{"compound": "gas-phase dissociative electron attachment e⁻ + 4-MeOC6H4NH2 → C7H8NO⁻ (SMILES COc1ccc([NH])cc1) + H", "system": "parent molecule: 4-methoxyaniline", "method": "ωB97M-V//ωB97X-D3(BJ)", "remark": "not checked against measurements", "0 K thermochemical threshold energy [eV]": 2.39}
{"compound": "gas-phase ion-pair formation e⁻ + BH2(iPr) → BH2⁻ + iPr⁺ + e⁻", "method": "r2SCAN-D4//ωB97X-D3(BJ)", "remark": "not checked against measurements; a ground state's spin is unsure", "0 K thermochemical threshold energy [eV]": 10.75}
{"compound": "gas-phase dissociative ionization e⁻ + As(SiMe3)Cl2 → As(SiMe3)Cl⁺ (rearranged) + Cl + 2 e⁻", "method": "CCSD(T)//ωB97X-D3(BJ)", "remark": "not checked against measurements", "0 K thermochemical threshold energy [eV]": 11.01}
{"compound": "process e⁻ + Se(NH2) → Se⁻ + NH2 (DEA, gas phase)", "method": "B2GP-PLYP-D3(BJ)//ωB97X-D3(BJ)", "remark": "not checked against measurements", "0 K thermochemical threshold energy [eV]": 0.75}
{"compound": "F⁻ formation from gaseous SiF(NH2)3 by electron-induced ion-pair dissociation, leaving Si(NH2)3⁺", "method": "PBE0-D3(BJ)//ωB97X-D3(BJ)", "remark": "not checked against measurements", "0 K thermochemical threshold energy [eV]": 8.97}
{"compound": "gas-phase ion-pair formation e⁻ + TeMe2 → TeMe⁻ + CH3⁺ + e⁻", "method": "ωB97M-V//ωB97X-D3(BJ)", "remark": "not checked against measurements", "0 K thermochemical threshold energy [eV]": 10.31}
{"compound": "the gas-phase ion-pair formation e⁻ + Ru(CO)(PH3) → Ru(CO)⁻ + PH3⁺ + e⁻", "method": "PBE0-D3(BJ)//ωB97X-D3(BJ)", "remark": "not checked against measurements; a ground state's spin is unsure", "0 K thermochemical threshold energy [eV]": 10.04}
{"compound": "the gas-phase dissociative electron attachment e⁻ + GeF3(OH) → GeF3 + OH⁻", "method": "B2GP-PLYP-D3(BJ)//ωB97X-D3(BJ)", "remark": "not checked against measurements", "0 K thermochemical threshold energy [eV]": 2.69}
{"compound": "gas-phase ion-pair formation e⁻ + AsH2(OEt) → AsH2⁻ + OEt⁺ (rearranged) + e⁻", "method": "PBE0-D3(BJ)//ωB97X-D3(BJ)", "remark": "not checked against measurements", "0 K thermochemical threshold energy [eV]": 7.89}
{"compound": "gas-phase dissociative ionization e⁻ + Ni(CO)3(py) → Ni(CO)3 + pyridine⁺ + 2 e⁻", "system": "py: pyridine", "method": "B2GP-PLYP-D3(BJ)//ωB97X-D3(BJ)", "remark": "not checked against measurements; the double hybrid and the other functionals disagree", "0 K thermochemical threshold energy [eV]": 10.40}
{"compound": "gas-phase dissociative electron attachment e⁻ + SiMe3(OPh) → SiMe2(OPh) + CH3⁻", "method": "r2SCAN-D4//ωB97X-D3(BJ)", "remark": "not checked against measurements", "0 K thermochemical threshold energy [eV]": 3.79}
{"compound": "gas-phase dissociative ionization e⁻ + W(CO)5(CNMe) → W(CO)4(CNMe)⁺ + CO + 2 e⁻", "system": "CNMe: methyl isocyanide", "method": "r2SCAN-D4//ωB97X-D3(BJ)", "remark": "not checked against measurements", "0 K thermochemical threshold energy [eV]": 9.67}
{"compound": "the gas-phase ion-pair formation e⁻ + RuF5 → RuF4⁺ + F⁻ + e⁻", "method": "B2GP-PLYP-D3(BJ)//ωB97X-D3(BJ)", "remark": "not checked against measurements; a ground state's spin is unsure", "0 K thermochemical threshold energy [eV]": 10.77}
{"compound": "the gas-phase dissociative ionization e⁻ + GeH2(NH3) → GeH2⁺ (as loosely held pieces) + NH3 + 2 e⁻", "method": "B2GP-PLYP-D3(BJ)//ωB97X-D3(BJ)", "remark": "not checked against measurements", "0 K thermochemical threshold energy [eV]": 9.66}
{"compound": "gas-phase dissociative electron attachment e⁻ + Ti(SiMe3)Cl3 → TiCl3 + SiMe3⁻", "method": "ωB97M-V//ωB97X-D3(BJ)", "remark": "not checked against measurements", "0 K thermochemical threshold energy [eV]": 0.97}
{"compound": "the gas-phase ion-pair formation e⁻ + RhCp(CO)(CNMe) → RhCp(CO)⁺ + CNMe⁻ (as loosely held pieces) + e⁻", "system": "CNMe: methyl isocyanide", "method": "r2SCAN-D4//ωB97X-D3(BJ)", "remark": "not checked against measurements", "0 K thermochemical threshold energy [eV]": 9.50}